Relaxed structures from a DFT study of Y on Nb's site at the 1/2⟨111⟩ edge dislocation in Nb (Im-3m)

They can include metastable forms and reference structures, such as a clean host or a free molecule. Learned potentials proposed many of the starting structures, and made any amorphous part.

The defect in the dipole's cell (Nb413Y), relaxed in PBEsol with the first 234 atoms held:
414
Lattice="32.6508 0 0 0.5205 27.8185 -2.6723 0 0 8.0168" pbc="T T T"
Nb 3.41 17.716 -1.375
Nb 6.192 17.789 -1.361
Nb 11.954 26.943 -1.353
Nb 9.033 27.004 -1.351
Nb 8.995 17.804 -1.336
Nb 3.279 22.367 -1.34
Nb 6.155 22.422 -1.344
Nb 9.017 22.437 -1.348
Nb 32.827 26.71 -1.335
Nb 3.171 26.859 -1.346
Nb 6.121 26.969 -1.348
Nb 3.302 5.685 -0.053
Nb 6.39 5.885 -0.086
Nb 30.233 0.993 -0.014
Nb 0.581 1.146 -0.026
Nb 15.481 1.141 0.003
Nb 3.584 1.307 -0.032
Nb 12.477 1.31 0.004
Nb 6.557 1.438 -0.029
Nb 9.505 1.443 -0.002
Nb 21.5 5.403 -0.008
Nb 24.36 5.384 -0.013
Nb 27.224 5.407 -0.016
Nb 18.624 5.462 0.002
Nb 30.104 5.469 -0.021
Nb 0.351 5.561 -0.037
Nb 15.724 5.557 0.021
Nb 12.765 5.692 0.037
Nb 29.946 10.129 0.016
Nb 16.091 10.279 -0.03
Nb 32.67 10.267 0.012
Nb 2.693 10.448 0
Nb 13.425 10.468 -0.014
Nb 5.356 10.669 -0.003
Nb 10.761 10.688 -0.009
Nb 8.059 10.792 -0.005
Nb 2.559 15.285 -0.034
Nb 5.293 15.411 -0.029
Nb 10.831 15.423 0.014
Nb 8.061 15.461 -0.008
Nb 2.405 20.04 -0.023
Nb 5.227 20.105 -0.019
Nb 8.063 20.132 -0.009
Nb 10.899 20.116 -0.001
Nb 2.25 24.59 0.007
Nb 5.172 24.683 -0.001
Nb 8.065 24.728 -0.011
Nb 10.952 24.707 -0.021
Nb 9.659 5.895 0.06
Nb 4.67 8.166 1.25
Nb 7.227 8.385 1.241
Nb 20.5 3.145 1.339
Nb 23.394 3.094 1.328
Nb 26.281 3.11 1.319
Nb 17.57 3.249 1.349
Nb 29.187 3.184 1.31
Nb 32.135 3.3 1.299
Nb 2.482 3.455 1.286
Nb 5.515 3.633 1.29
Nb 8.533 3.694 1.328
Nb 20.587 7.726 1.312
Nb 23.418 7.691 1.316
Nb 26.255 7.699 1.328
Nb 29.085 7.746 1.334
Nb 17.778 7.8 1.318
Nb 31.895 7.833 1.331
Nb 15.009 7.916 1.344
Nb 2.006 7.959 1.305
Nb 31.684 12.628 1.341
Nb 1.711 12.812 1.332
Nb 4.395 12.996 1.317
Nb 12.624 12.958 1.338
Nb 7.131 13.103 1.322
Nb 9.905 13.091 1.343
Nb 1.579 17.634 1.296
Nb 4.333 17.747 1.3
Nb 7.125 17.8 1.319
Nb 9.928 17.796 1.343
Nb 1.353 22.313 1.34
Nb 4.239 22.39 1.33
Nb 7.11 22.431 1.327
Nb 9.97 22.432 1.323
Nb 1.178 26.762 1.334
Nb 4.16 26.903 1.324
Nb 12.938 26.906 1.319
Nb 7.095 26.991 1.324
Nb 10.002 26.994 1.32
Nb 14.587 3.4 1.363
Nb 11.556 3.588 1.361
Nb 12.324 8.103 1.392
Nb 9.76 8.363 1.449
Nb 1.583 1.199 2.643
Nb 4.579 1.356 2.639
Nb 7.54 1.46 2.65
Nb 31.067 5.497 2.647
Nb 1.327 5.598 2.631
Nb 4.307 5.744 2.611
Nb 7.445 5.911 2.619
Nb 0.761 15.171 2.644
Nb 3.465 15.334 2.638
Nb 6.213 15.436 2.649
Nb 3.344 20.066 2.65
Nb 11.918 24.685 2.648
Nb 31.23 1.042 2.654
Nb 13.477 1.254 2.675
Nb 10.491 1.409 2.674
Nb 19.585 5.438 2.669
Nb 22.454 5.392 2.662
Nb 25.314 5.388 2.658
Nb 28.182 5.424 2.655
Nb 16.697 5.521 2.687
Nb 13.761 5.641 2.702
Nb 10.708 5.841 2.738
Nb 30.86 10.171 2.688
Nb 0.913 10.322 2.68
Nb 14.311 10.4 2.653
Nb 3.578 10.52 2.668
Nb 11.655 10.622 2.663
Nb 6.257 10.727 2.669
Nb 8.96 10.781 2.669
Nb 11.748 15.392 2.689
Nb 8.987 15.458 2.673
Nb 6.172 20.118 2.656
Nb 9.008 20.131 2.667
Nb 3.228 24.626 2.676
Nb 6.139 24.705 2.668
Nb 9.026 24.729 2.659
Nb 5.519 8.267 3.889
Nb 24.356 3.092 3.997
Nb 27.246 3.13 3.988
Nb 18.552 3.208 4.018
Nb 30.165 3.218 3.98
Nb 0.478 3.348 3.967
Nb 15.587 3.345 4.031
Nb 3.492 3.516 3.958
Nb 12.568 3.525 4.036
Nb 6.523 3.672 3.973
Nb 9.539 3.677 4.014
Nb 21.529 7.71 3.985
Nb 24.364 7.689 3.992
Nb 27.2 7.711 4.003
Nb 18.711 7.77 3.987
Nb 30.025 7.771 4.008
Nb 0.172 7.871 3.996
Nb 15.926 7.873 4.006
Nb 2.905 8.016 3.965
Nb 13.208 8.029 4.043
Nb 8.07 8.384 3.988
Nb 32.579 12.689 4.011
Nb 2.602 12.876 4
Nb 13.518 12.897 4.004
Nb 5.299 13.046 3.986
Nb 8.057 13.111 4.001
Nb 10.819 13.059 4.019
Nb 2.492 17.678 3.969
Nb 5.261 17.772 3.977
Nb 8.06 17.805 4
Nb 10.86 17.782 4.021
Nb 2.317 22.342 4.008
Nb 5.198 22.408 4.001
Nb 8.063 22.436 3.999
Nb 10.923 22.423 3.994
Nb 31.825 26.657 4.012
Nb 2.176 26.812 4.002
Nb 5.144 26.94 3.997
Nb 13.928 26.86 3.991
Nb 8.065 27.003 3.995
Nb 10.976 26.972 3.992
Nb 10.613 8.295 4.126
Nb 29.24 0.946 5.333
Nb 32.231 1.093 5.322
Nb 14.479 1.197 5.348
Nb 2.585 1.254 5.315
Nb 5.571 1.402 5.312
Nb 11.483 1.362 5.349
Nb 8.523 1.462 5.334
Nb 20.543 5.418 5.339
Nb 23.407 5.386 5.333
Nb 26.268 5.395 5.329
Nb 29.142 5.445 5.326
Nb 32.032 5.528 5.313
Nb 2.31 5.639 5.299
Nb 5.342 5.82 5.266
Nb 15.199 10.337 5.321
Nb 1.804 10.383 5.349
Nb 12.541 10.544 5.335
Nb 4.464 10.599 5.34
Nb 9.86 10.743 5.339
Nb 7.158 10.771 5.339
Nb 1.658 15.23 5.313
Nb 4.376 15.377 5.312
Nb 7.136 15.454 5.328
Nb 1.47 20.009 5.324
Nb 4.285 20.088 5.324
Nb 7.117 20.128 5.332
Nb 9.954 20.126 5.343
Nb 4.203 24.656 5.346
Nb 7.102 24.72 5.337
Nb 9.988 24.722 5.328
Nb 17.661 5.49 5.352
Nb 14.746 5.596 5.37
Nb 11.752 5.76 5.393
Nb 8.58 5.912 5.356
Nb 29.026 10.093 5.359
Nb 31.768 10.217 5.36
Nb 9.91 15.445 5.353
Nb 1.266 24.55 5.356
Nb 31.147 3.257 6.648
Nb 1.477 3.4 6.634
Nb 4.504 3.579 6.631
Nb 3.794 8.084 6.621
Nb 6.368 8.347 6.551
Nb 25.318 3.097 6.667
Nb 19.529 3.174 6.687
Nb 28.215 3.155 6.657
Nb 16.581 3.294 6.699
Nb 13.58 3.459 6.709
Nb 10.547 3.64 6.699
Nb 7.53 3.692 6.659
Nb 19.647 7.746 6.658
Nb 22.473 7.699 6.658
Nb 25.31 7.691 6.669
Nb 28.143 7.726 6.677
Nb 16.848 7.834 6.669
Nb 30.961 7.8 6.679
Nb 1.093 7.912 6.66
Nb 14.101 7.968 6.701
Nb 8.903 8.386 6.742
Nb 0.82 12.751 6.68
Nb 3.497 12.938 6.667
Nb 11.725 13.014 6.689
Nb 6.211 13.083 6.66
Nb 8.982 13.107 6.681
Nb 11.458 8.194 6.768
Nb 25.286 17.02 -1.351
Nb 22.582 17.091 -1.359
Nb 27.991 17.188 -1.363
Nb 30.651 17.409 -1.368
Nb 0.677 17.585 -1.376
Nb 20.604 22.094 -1.379
Nb 17.641 22.246 -1.37
Nb 14.748 22.344 -1.357
Nb 11.877 22.409 -1.351
Nb 20.922 26.492 -1.363
Nb 17.921 26.653 -1.36
Nb 14.92 26.813 -1.354
Nb 19.907 17.29 -1.35
Nb 17.236 17.491 -1.331
Nb 14.539 17.65 -1.317
Nb 11.785 17.759 -1.319
Nb 23.78 21.937 -1.313
Nb 27.078 21.986 -1.312
Nb 30.112 22.167 -1.326
Nb 33.039 22.284 -1.33
Nb 23.896 26.379 -1.344
Nb 26.844 26.408 -1.327
Nb 29.825 26.551 -1.328
Nb 21.826 19.575 -0.207
Nb 24.359 0.823 -0.006
Nb 21.44 0.864 -0.009
Nb 27.275 0.871 -0.009
Nb 18.48 0.983 -0.004
Nb 21.571 10.041 -0.038
Nb 24.371 10.012 -0.02
Nb 27.173 10.038 0.006
Nb 18.804 10.134 -0.041
Nb 24.375 14.688 -0.024
Nb 21.624 14.774 -0.03
Nb 27.139 14.752 0.002
Nb 18.928 14.932 -0.018
Nb 29.846 14.917 -0.014
Nb 16.256 15.129 0.001
Nb 32.52 15.109 -0.025
Nb 13.563 15.301 0.015
Nb 24.42 19.383 -0.042
Nb 19.209 19.8 -0.046
Nb 29.555 19.778 0.006
Nb 32.267 19.936 -0.011
Nb 16.492 19.955 -0.015
Nb 13.712 20.057 0.006
Nb 25.895 24.143 0.012
Nb 22.847 24.177 -0.007
Nb 19.806 24.335 -0.041
Nb 28.92 24.287 0.019
Nb 16.808 24.503 -0.036
Nb 31.932 24.458 0.018
Nb 13.858 24.627 -0.027
Nb 26.962 19.524 0.071
Nb 20.691 12.437 1.294
Nb 23.445 12.357 1.309
Nb 26.222 12.367 1.336
Nb 28.975 12.466 1.346
Nb 17.977 12.581 1.301
Nb 15.299 12.767 1.317
Nb 23.477 17.011 1.311
Nb 26.191 17.051 1.316
Nb 20.787 17.223 1.312
Nb 28.883 17.256 1.306
Nb 18.132 17.425 1.334
Nb 31.536 17.473 1.301
Nb 15.443 17.597 1.35
Nb 25.023 21.927 1.307
Nb 21.572 22.081 1.254
Nb 18.617 22.2 1.296
Nb 31.089 22.211 1.349
Nb 15.715 22.317 1.313
Nb 12.835 22.388 1.323
Nb 21.917 26.444 1.315
Nb 24.873 26.369 1.345
Nb 27.833 26.452 1.347
Nb 18.922 26.597 1.308
Nb 30.826 26.605 1.344
Nb 15.916 26.761 1.314
Nb 12.71 17.731 1.357
Nb 28.116 22.062 1.359
Y 22.743 19.707 2.53
Nb 22.502 10.025 2.639
Nb 19.721 10.097 2.631
Nb 16.988 10.225 2.637
Nb 22.533 14.741 2.64
Nb 19.824 14.881 2.649
Nb 19.984 19.72 2.601
Nb 20.825 24.274 2.63
Nb 17.803 24.449 2.635
Nb 14.836 24.59 2.643
Nb 22.415 0.835 2.662
Nb 25.325 0.827 2.664
Nb 19.47 0.941 2.667
Nb 28.253 0.904 2.663
Nb 16.481 1.089 2.672
Nb 25.305 10.014 2.662
Nb 28.101 10.062 2.684
Nb 25.301 14.699 2.663
Nb 28.05 14.793 2.671
Nb 30.738 14.98 2.654
Nb 17.146 15.061 2.666
Nb 14.464 15.247 2.684
Nb 25.359 19.356 2.712
Nb 27.838 19.611 2.72
Nb 30.448 19.837 2.675
Nb 17.392 19.907 2.661
Nb 0.551 19.976 2.654
Nb 14.65 20.024 2.676
Nb 11.834 20.101 2.675
Nb 23.869 24.151 2.661
Nb 26.894 24.178 2.692
Nb 29.926 24.347 2.697
Nb 32.929 24.505 2.687
Nb 21.469 3.123 4.005
Nb 21.605 12.405 3.967
Nb 24.371 12.353 3.989
Nb 27.144 12.393 4.013
Nb 18.877 12.528 3.969
Nb 29.884 12.513 4.02
Nb 16.191 12.704 3.984
Nb 24.393 17.023 4.005
Nb 27.1 17.109 3.988
Nb 21.683 17.164 4.004
Nb 29.766 17.332 3.983
Nb 19.02 17.359 4.006
Nb 16.343 17.544 4.023
Nb 32.428 17.535 3.969
Nb 13.627 17.692 4.029
Nb 25.943 21.912 4.034
Nb 19.626 22.139 3.966
Nb 29.102 22.118 4.03
Nb 32.071 22.246 4.017
Nb 16.678 22.287 3.987
Nb 13.792 22.367 3.991
Nb 22.913 26.419 3.981
Nb 25.86 26.389 4.015
Nb 19.921 26.54 3.975
Nb 28.825 26.496 4.018
Nb 16.917 26.706 3.985
Nb 22.706 22.109 4.105
Nb 23.387 0.83 5.337
Nb 26.298 0.844 5.335
Nb 20.456 0.899 5.336
Nb 17.48 1.033 5.342
Nb 23.436 10.016 5.317
Nb 26.24 10.024 5.343
Nb 20.644 10.067 5.304
Nb 17.891 10.176 5.306
Nb 23.445 14.716 5.312
Nb 26.224 14.718 5.342
Nb 20.716 14.819 5.314
Nb 28.949 14.854 5.338
Nb 18.036 15.003 5.331
Nb 31.63 15.044 5.323
Nb 23.59 19.477 5.31
Nb 20.979 19.664 5.257
Nb 18.313 19.862 5.33
Nb 31.356 19.89 5.336
Nb 15.571 19.995 5.348
Nb 12.777 20.08 5.348
Nb 24.878 24.136 5.346
Nb 21.836 24.243 5.333
Nb 18.803 24.394 5.302
Nb 15.816 24.551 5.312
Nb 12.883 24.659 5.318
Nb 15.36 15.189 5.351
Nb 12.657 15.351 5.362
Nb 26.121 19.444 5.429
Nb 28.679 19.699 5.378
Nb 27.904 24.224 5.363
Nb 30.933 24.402 5.364
Nb 22.523 12.374 6.644
Nb 19.782 12.48 6.639
Nb 22.432 3.108 6.677
Nb 25.295 12.357 6.672
Nb 28.06 12.427 6.689
Nb 17.084 12.643 6.652
Nb 30.786 12.569 6.69
Nb 14.409 12.831 6.668

The defect in the dipole's cell (Nb413Y), relaxed in PBEsol with the first 235 atoms held:
414
Lattice="32.6508 0 0 0.5205 27.8185 -2.6723 0 0 8.0168" pbc="T T T"
Nb 3.41 17.716 -1.375
Nb 6.192 17.789 -1.361
Nb 11.879 22.409 -1.353
Nb 11.954 26.943 -1.353
Nb 9.033 27.004 -1.351
Nb 8.995 17.804 -1.336
Nb 11.789 17.762 -1.32
Nb 3.279 22.367 -1.34
Nb 6.155 22.422 -1.344
Nb 9.017 22.437 -1.348
Nb 32.827 26.71 -1.335
Nb 3.171 26.859 -1.346
Nb 6.121 26.969 -1.348
Nb 3.302 5.685 -0.053
Nb 6.39 5.885 -0.086
Nb 30.233 0.993 -0.014
Nb 0.581 1.146 -0.026
Nb 15.481 1.141 0.003
Nb 3.584 1.307 -0.032
Nb 12.477 1.31 0.004
Nb 6.557 1.438 -0.029
Nb 9.505 1.443 -0.002
Nb 21.5 5.403 -0.008
Nb 24.36 5.384 -0.013
Nb 27.224 5.407 -0.016
Nb 18.624 5.462 0.002
Nb 30.104 5.469 -0.021
Nb 0.351 5.561 -0.037
Nb 15.724 5.557 0.021
Nb 12.765 5.692 0.037
Nb 29.946 10.129 0.016
Nb 16.091 10.279 -0.03
Nb 32.67 10.267 0.012
Nb 2.693 10.448 0
Nb 13.425 10.468 -0.014
Nb 5.356 10.669 -0.003
Nb 10.761 10.688 -0.009
Nb 8.059 10.792 -0.005
Nb 2.559 15.285 -0.034
Nb 5.293 15.411 -0.029
Nb 10.831 15.423 0.014
Nb 8.061 15.461 -0.008
Nb 2.405 20.04 -0.023
Nb 5.227 20.105 -0.019
Nb 8.063 20.132 -0.009
Nb 10.899 20.116 -0.001
Nb 2.25 24.59 0.007
Nb 5.172 24.683 -0.001
Nb 8.065 24.728 -0.011
Nb 10.952 24.707 -0.021
Nb 9.659 5.895 0.06
Nb 4.67 8.166 1.25
Nb 7.227 8.385 1.241
Nb 20.5 3.145 1.339
Nb 23.394 3.094 1.328
Nb 26.281 3.11 1.319
Nb 17.57 3.249 1.349
Nb 29.187 3.184 1.31
Nb 32.135 3.3 1.299
Nb 2.482 3.455 1.286
Nb 5.515 3.633 1.29
Nb 8.533 3.694 1.328
Nb 20.587 7.726 1.312
Nb 23.418 7.691 1.316
Nb 26.255 7.699 1.328
Nb 29.085 7.746 1.334
Nb 17.778 7.8 1.318
Nb 31.895 7.833 1.331
Nb 15.009 7.916 1.344
Nb 2.006 7.959 1.305
Nb 1.711 12.812 1.332
Nb 4.395 12.996 1.317
Nb 12.624 12.958 1.338
Nb 7.131 13.103 1.322
Nb 9.905 13.091 1.343
Nb 4.333 17.747 1.3
Nb 7.125 17.8 1.319
Nb 9.928 17.796 1.343
Nb 4.239 22.39 1.33
Nb 7.11 22.431 1.327
Nb 9.97 22.432 1.323
Nb 1.178 26.762 1.334
Nb 4.16 26.903 1.324
Nb 12.938 26.906 1.319
Nb 7.095 26.991 1.324
Nb 10.002 26.994 1.32
Nb 14.587 3.4 1.363
Nb 11.556 3.588 1.361
Nb 12.324 8.103 1.392
Nb 9.76 8.363 1.449
Nb 1.583 1.199 2.643
Nb 4.579 1.356 2.639
Nb 7.54 1.46 2.65
Nb 31.067 5.497 2.647
Nb 1.327 5.598 2.631
Nb 4.307 5.744 2.611
Nb 7.445 5.911 2.619
Nb 16.988 10.227 2.637
Nb 3.465 15.334 2.638
Nb 6.213 15.436 2.649
Nb 3.344 20.066 2.65
Nb 11.918 24.685 2.648
Nb 31.23 1.042 2.654
Nb 16.484 1.085 2.673
Nb 13.477 1.254 2.675
Nb 10.491 1.409 2.674
Nb 19.585 5.438 2.669
Nb 22.454 5.392 2.662
Nb 25.314 5.388 2.658
Nb 28.182 5.424 2.655
Nb 16.697 5.521 2.687
Nb 13.761 5.641 2.702
Nb 10.708 5.841 2.738
Nb 30.86 10.171 2.688
Nb 0.913 10.322 2.68
Nb 14.311 10.4 2.653
Nb 3.578 10.52 2.668
Nb 11.655 10.622 2.663
Nb 6.257 10.727 2.669
Nb 8.96 10.781 2.669
Nb 11.748 15.392 2.689
Nb 8.987 15.458 2.673
Nb 6.172 20.118 2.656
Nb 9.008 20.131 2.667
Nb 11.842 20.102 2.672
Nb 3.228 24.626 2.676
Nb 6.139 24.705 2.668
Nb 9.026 24.729 2.659
Nb 5.519 8.267 3.889
Nb 21.468 3.121 4.008
Nb 24.356 3.092 3.997
Nb 27.246 3.13 3.988
Nb 18.552 3.208 4.018
Nb 30.165 3.218 3.98
Nb 0.478 3.348 3.967
Nb 15.587 3.345 4.031
Nb 3.492 3.516 3.958
Nb 12.568 3.525 4.036
Nb 6.523 3.672 3.973
Nb 9.539 3.677 4.014
Nb 21.529 7.71 3.985
Nb 24.364 7.689 3.992
Nb 27.2 7.711 4.003
Nb 18.711 7.77 3.987
Nb 30.025 7.771 4.008
Nb 0.172 7.871 3.996
Nb 15.926 7.873 4.006
Nb 2.905 8.016 3.965
Nb 13.208 8.029 4.043
Nb 8.07 8.384 3.988
Nb 2.602 12.876 4
Nb 13.518 12.897 4.004
Nb 5.299 13.046 3.986
Nb 8.057 13.111 4.001
Nb 10.819 13.059 4.019
Nb 2.492 17.678 3.969
Nb 5.261 17.772 3.977
Nb 8.06 17.805 4
Nb 10.86 17.782 4.021
Nb 2.317 22.342 4.008
Nb 5.198 22.408 4.001
Nb 8.063 22.436 3.999
Nb 10.923 22.423 3.994
Nb 2.176 26.812 4.002
Nb 5.144 26.94 3.997
Nb 13.928 26.86 3.991
Nb 8.065 27.003 3.995
Nb 10.976 26.972 3.992
Nb 10.613 8.295 4.126
Nb 32.231 1.093 5.322
Nb 14.479 1.197 5.348
Nb 2.585 1.254 5.315
Nb 5.571 1.402 5.312
Nb 11.483 1.362 5.349
Nb 8.523 1.462 5.334
Nb 20.543 5.418 5.339
Nb 23.407 5.386 5.333
Nb 26.268 5.395 5.329
Nb 29.142 5.445 5.326
Nb 32.032 5.528 5.313
Nb 2.31 5.639 5.299
Nb 5.342 5.82 5.266
Nb 15.199 10.337 5.321
Nb 1.804 10.383 5.349
Nb 12.541 10.544 5.335
Nb 4.464 10.599 5.34
Nb 9.86 10.743 5.339
Nb 7.158 10.771 5.339
Nb 1.658 15.23 5.313
Nb 4.376 15.377 5.312
Nb 7.136 15.454 5.328
Nb 4.285 20.088 5.324
Nb 7.117 20.128 5.332
Nb 9.954 20.126 5.343
Nb 4.203 24.656 5.346
Nb 7.102 24.72 5.337
Nb 9.988 24.722 5.328
Nb 12.888 24.658 5.317
Nb 17.661 5.49 5.352
Nb 14.746 5.596 5.37
Nb 11.752 5.76 5.393
Nb 8.58 5.912 5.356
Nb 31.768 10.217 5.36
Nb 9.91 15.445 5.353
Nb 12.66 15.353 5.362
Nb 1.266 24.55 5.356
Nb 31.147 3.257 6.648
Nb 1.477 3.4 6.634
Nb 4.504 3.579 6.631
Nb 3.794 8.084 6.621
Nb 6.368 8.347 6.551
Nb 22.432 3.104 6.676
Nb 25.318 3.097 6.667
Nb 19.529 3.174 6.687
Nb 28.215 3.155 6.657
Nb 16.581 3.294 6.699
Nb 13.58 3.459 6.709
Nb 10.547 3.64 6.699
Nb 7.53 3.692 6.659
Nb 19.647 7.746 6.658
Nb 22.473 7.699 6.658
Nb 25.31 7.691 6.669
Nb 28.143 7.726 6.677
Nb 16.848 7.834 6.669
Nb 30.961 7.8 6.679
Nb 1.093 7.912 6.66
Nb 14.101 7.968 6.701
Nb 8.903 8.386 6.742
Nb 0.82 12.751 6.68
Nb 14.409 12.833 6.669
Nb 3.497 12.938 6.667
Nb 11.725 13.014 6.689
Nb 6.211 13.083 6.66
Nb 8.982 13.107 6.681
Nb 11.458 8.194 6.768
Nb 19.891 17.265 -1.354
Nb 30.643 17.408 -1.357
Nb 0.671 17.587 -1.375
Nb 20.681 22.052 -1.416
Nb 17.666 22.25 -1.371
Nb 14.756 22.344 -1.364
Nb 23.9 26.388 -1.351
Nb 20.923 26.478 -1.369
Nb 17.925 26.646 -1.362
Nb 14.923 26.81 -1.357
Nb 25.289 17.037 -1.329
Nb 22.578 17.075 -1.346
Nb 27.981 17.194 -1.343
Nb 17.227 17.484 -1.334
Nb 14.54 17.654 -1.32
Nb 27.063 21.994 -1.275
Nb 30.105 22.17 -1.314
Nb 33.041 22.277 -1.329
Nb 26.852 26.427 -1.32
Nb 29.83 26.555 -1.325
Nb 23.87 22.06 -1.236
Nb 21.79 19.522 -0.135
Nb 19.834 24.318 -0.051
Nb 24.355 0.825 -0.008
Nb 21.436 0.863 -0.007
Nb 27.274 0.873 -0.008
Nb 18.48 0.978 -0.005
Nb 21.574 10.043 -0.039
Nb 24.374 10.013 -0.018
Nb 27.174 10.04 0.006
Nb 18.805 10.131 -0.043
Nb 24.375 14.706 -0.02
Nb 21.618 14.759 -0.036
Nb 27.141 14.759 0.005
Nb 18.918 14.929 -0.028
Nb 29.842 14.922 -0.01
Nb 16.247 15.125 -0.003
Nb 32.518 15.109 -0.023
Nb 13.561 15.304 0.014
Nb 19.205 19.796 -0.048
Nb 29.543 19.783 0.029
Nb 32.264 19.932 -0.011
Nb 16.494 19.96 -0.013
Nb 13.715 20.062 -0.001
Nb 22.874 24.194 -0.012
Nb 25.905 24.162 0.026
Nb 28.929 24.296 0.029
Nb 16.818 24.499 -0.043
Nb 31.937 24.456 0.019
Nb 13.86 24.627 -0.031
Nb 24.384 19.476 0.054
Nb 26.94 19.533 0.117
Nb 21.682 21.999 1.242
Nb 20.694 12.434 1.29
Nb 23.451 12.359 1.308
Nb 26.223 12.374 1.337
Nb 28.975 12.47 1.347
Nb 17.977 12.581 1.297
Nb 31.684 12.628 1.343
Nb 15.297 12.766 1.316
Nb 23.475 17.039 1.314
Nb 26.18 17.069 1.332
Nb 20.782 17.195 1.311
Nb 28.868 17.275 1.323
Nb 18.117 17.425 1.328
Nb 31.532 17.476 1.307
Nb 1.58 17.634 1.297
Nb 15.441 17.605 1.347
Nb 18.642 22.203 1.283
Nb 1.355 22.313 1.338
Nb 15.719 22.317 1.302
Nb 12.836 22.393 1.317
Nb 21.918 26.435 1.306
Nb 24.884 26.374 1.343
Nb 18.93 26.589 1.308
Nb 30.83 26.608 1.346
Nb 15.923 26.757 1.314
Nb 12.708 17.733 1.354
Nb 24.984 21.923 1.418
Nb 28.127 22.072 1.374
Nb 31.099 22.21 1.353
Nb 27.84 26.459 1.352
Nb 22.67 19.491 2.47
Nb 22.505 10.025 2.639
Nb 19.723 10.095 2.628
Nb 22.538 14.731 2.643
Nb 19.815 14.863 2.639
Nb 0.761 15.172 2.645
Nb 20.091 19.72 2.583
Nb 17.41 19.916 2.636
Nb 20.838 24.264 2.617
Nb 17.819 24.446 2.624
Nb 14.843 24.589 2.639
Nb 22.414 0.838 2.665
Nb 25.327 0.835 2.666
Nb 19.473 0.933 2.667
Nb 28.257 0.909 2.666
Nb 25.309 10.016 2.662
Nb 28.103 10.061 2.684
Nb 25.308 14.697 2.66
Nb 28.049 14.804 2.676
Nb 30.736 14.985 2.656
Nb 17.141 15.063 2.662
Nb 14.461 15.248 2.681
Nb 25.244 19.387 2.738
Nb 27.785 19.634 2.741
Nb 30.44 19.842 2.678
Nb 0.538 19.973 2.658
Nb 14.648 20.034 2.671
Nb 23.868 24.159 2.669
Nb 26.911 24.187 2.705
Nb 29.941 24.356 2.701
Nb 32.932 24.506 2.688
Nb 22.65 22.033 3.887
Nb 19.633 22.148 3.943
Nb 21.608 12.4 3.967
Nb 24.375 12.353 3.991
Nb 27.148 12.394 4.017
Nb 18.875 12.522 3.964
Nb 29.884 12.515 4.02
Nb 16.187 12.702 3.981
Nb 32.579 12.688 4.012
Nb 24.376 16.996 3.987
Nb 21.671 17.131 3.971
Nb 27.086 17.118 4.002
Nb 19.006 17.348 3.989
Nb 29.756 17.34 3.986
Nb 16.337 17.546 4.01
Nb 32.423 17.533 3.974
Nb 13.628 17.699 4.027
Nb 29.132 22.129 4.034
Nb 32.072 22.245 4.023
Nb 16.697 22.285 3.971
Nb 13.798 22.368 3.988
Nb 22.905 26.401 3.991
Nb 25.861 26.385 4.027
Nb 19.926 26.537 3.979
Nb 28.832 26.504 4.022
Nb 16.922 26.703 3.984
Nb 31.83 26.66 4.015
Nb 26.044 21.933 4.066
Nb 20.835 19.6 5.209
Nb 23.384 0.822 5.336
Nb 26.297 0.848 5.337
Nb 20.456 0.898 5.339
Nb 17.483 1.031 5.342
Nb 29.243 0.95 5.336
Nb 23.439 10.015 5.318
Nb 26.242 10.024 5.344
Nb 20.646 10.065 5.302
Nb 17.892 10.175 5.304
Nb 23.456 14.714 5.32
Nb 26.227 14.721 5.346
Nb 20.716 14.81 5.308
Nb 28.948 14.856 5.341
Nb 18.029 14.991 5.326
Nb 31.627 15.046 5.324
Nb 15.355 15.187 5.348
Y 23.538 19.633 5.259
Nb 18.292 19.855 5.307
Nb 31.344 19.887 5.344
Nb 1.477 20.009 5.324
Nb 15.578 19.996 5.335
Nb 12.773 20.086 5.345
Nb 21.856 24.211 5.303
Nb 24.89 24.151 5.349
Nb 18.826 24.382 5.298
Nb 15.83 24.545 5.307
Nb 29.027 10.091 5.36
Nb 28.676 19.708 5.384
Nb 27.918 24.236 5.376
Nb 30.94 24.406 5.37
Nb 26.176 19.426 5.481
Nb 22.529 12.376 6.643
Nb 19.78 12.473 6.633
Nb 17.08 12.639 6.648
Nb 25.301 12.359 6.672
Nb 28.064 12.428 6.691
Nb 30.787 12.569 6.691
